Computed values

Calculations on Au on Si's site next to B on Si's site in diamond cubic Si [Fd-3m] (charge +1, spin 1/2, about C3v symmetry, nucleus: Si with 4 Si at 2.35 to 2.38 Å, 6.2 Å from the atom with the most spin, mean of 3 alike) with DD-PBE0 on HSE06 geometries (remark: sensitive to the k-mesh) yield a N↑ − N↓ in the atom's Voronoi cell of 0.024 electrons.